DFT results

Compound & Symmetry & Theory & Result \\
\hline
BiTeSe & No. 12 & r2SCAN+rVV10 & electron effective mass along the c axis 0.049 mₑ; m_e* along b 3.0 mₑ; electron effective mass perpendicular to the bc plane 9.4 mₑ \\
CaMg30ZnO32 & P4/mmm & DFT (r2SCAN) & m_h (∥ ab) 23 mₑ; hole mass parallel to the c-axis 0.73 mₑ \\